Simulation summary

[r2SCAN meta-GGA] Ti₃NbCo intermetallic (C2/m, #12): Curie temperature TC = 337 K, TMF = 456 K, paramagnetic Curie temperature θp = 456 K, spin-wave bandwidth = 291 meV
[r2SCAN+U+rVV10] C₂H₁₄F₂Fe₂N₂O₁₀S₂ (P-1, #2): Curie temperature TC = 11 K, TMF = 66 K, paramagnetic Curie temperature θp = -66 K, spin-wave bandwidth = 8.7 meV